First-principles data

With r2SCAN+rVV10, we obtain for Mo substituting for Ge (site 2 of 3) in CaGe2O5 (P-1) (1 in 12) a substitutional energy of -0.21 eV.

Calculations on Mo3Ge4Si2 (C2/m) with vdW-DF3-opt2 yield a density of states N(E) averaged over approximately EF ± 0.4 eV of 0.207 states/eV per atom.

Calculations on a neutral F interstitial in Cd3HgZn3S7 (R3m) (42-atom cell) with HSE06 (remark: doubtful: a missing or small moment may come from starting with too little spin, or none) yield a calculated widest DOS gap near the Fermi level EF of 1.839 eV and a calculated energy gap between occupied and unoccupied states of 0.000 eV.

Calculations on a neutral O monovacancy (V(O)) (site 4 of 4) in Hf₃GeO₈ (P2/m) (24-site supercell, all Δμ = 0 relative to the elemental phases) with MACE-MPA-0+D3(BJ) (machine-learned potential) yield an energy of formation of 6.19 eV.

With r2SCAN+D3(BJ)-ATM+SOC, we obtain for the (11-20) surface of TaVB4 (P6/mmm) (6.1 Å film) a density of states N(E) averaged over approximately EF ± 0.2 eV of 0.222 states/eV per atom.

Calculations on Te on the I site (Te(I)) in Li₃BrI₂ (Imm2) (1 in every 18 substituted) with LDA yield a calculated widest DOS gap near the Fermi level EF of 2.971 eV and a calculated energy gap between occupied and unoccupied states of 0.186 eV.

Calculations on La₂ScTe₂S₂(1 0 0) surface (I4/mmm) (7.2-Å-thick slab) with LDA yield a density of states N(E) averaged over approximately EF ± 0.2 eV of 0.497 states/eV per atom.

Calculations on Al on the Sn site (Al(Sn)) in Mg₉GaSn₂ (P4/mmm) (1 in every 8 substituted) with HSE06 yield a density of states N(E) averaged over approximately EF ± 0.4 eV of 0.333 states/eV per atom.

With r2SCAN+rVV10, we obtain for Ti₃Ni₂AgAl₁₅ (Cm) a volume per atom of 15.5 Å³ per atom.

Calculations on the (11-20) surface of MgPt2Zn2Ga2 (R-3m) (6.5 Å film) with BEEF-vdW yield a work function φ of 4.55 eV.

Calculations on Y₂RhNiAl(1 0 0) surface (Imm2) (6.2-Å-thick slab) with PET-OMat-S (machine-learned potential) yield a surface formation energy of 1.32 J m⁻².

With r2SCAN, we obtain for neutral antisite S on the Te sublattice (S(Te)) (site 4 of 4) in a sheet of Ga₆Te₄SeS (60-site supercell, all Δμ = 0 relative to the elemental phases) an energy of formation of -0.63 eV.

With B3LYP, we obtain for N substituting for O (2-fold site) in Ca3Ga2O6 (I4/mmm) (8.33% N) (remark: doubtful: the cell isn't fully relaxed) a calculated widest DOS gap near the Fermi level EF of 1.693 eV, a calculated energy gap between occupied and unoccupied states of 1.693 eV, a total magnetic moment per cell of 1 μ_B and a max. atomic spin moment ms of 0.649 μ_B.

Calculations on HfPt₃S₈ (C2/m) with TASK (remark: doubtful: differences from other cells or methods may come from unequal k-meshes, smearings or other settings) yield a harmonic mean of the directional hole effective masses of 1.675 m_e.

With PBEsol, we obtain for a neutral Ba monovacancy (V(Ba)) in ordered BaMg₁.₅Zn₀.₅ (R-3m) (24-site supercell, all Δμ = 0 relative to the elemental phases) an energy of formation of 1.30 eV.

With HSEsol, we obtain for a 2D form of HfSn₂S₃Se₃ (R3) (3-layer slab) (remark: doubtful) an electron affinity of 5.50 eV.

With PBEsol, we obtain for CsIF₆(11-20) surface (R-3) (8.1-Å-thick slab) a surface formation energy of 0.03 J m⁻².

Calculations on a thin (100)-oriented layer of BeTl₂SiTe₄ (ca. 8 Å thick, in the ordered crystal's own setting, outermost Te sites occupied by S) with PBEsol yield an average nearest-neighbor distance of 2.523 Å, a thickness between the outermost atoms of 6.172 Å and a separation between a replacement atom and the closest atom in the rest of the thin film of 2.129 Å.

Calculations on Sb on the Ag site (Sb(Ag)) in RhAgF₆ (R-3) (1 in every 4 substituted) with r2SCAN yield a density of states N(E) averaged over approximately EF ± 0.4 eV of 0.408 states/eV per atom, a DOS spin polarization near EF of -69.85 %, a total magnetic moment per cell of 6 μ_B and a max. atomic spin moment ms of 0.707 μ_B.

Calculations on Nb6InS8 (P3) with optB88-vdW (remark: doubtful: it includes the strain energy of another functional's geometry) yield a ΔHf of -1.21 eV atom⁻¹.

Calculations on Al₂TeSe₄(1 0 0) surface (I4/m) (11.2-Å-thick slab) with PBEsol yield an electron affinity of 4.82 eV.

Calculations on Mg₄Pd₃In (P4/mmm) with r2SCAN yield a density of states N(E) averaged over approximately EF ± 0.4 eV of 0.328 states/eV per atom.

With PBEsol, we obtain for Zn substituting for Al in FePdAl2 (P4/mmm) (1 in 16) (remark: doubtful: the average over energy may be far from the value at the Fermi level itself, and can even change the other way) a density of states N(E) averaged over approximately EF ± 0.4 eV of 0.479 states/eV per atom.

Calculations on Mn on the Fe site (Mn(Fe)) in FeIr₂Pt (I-4m2) (1 in every 8 substituted) with r2SCAN yield a substitutional energy of -0.57 eV.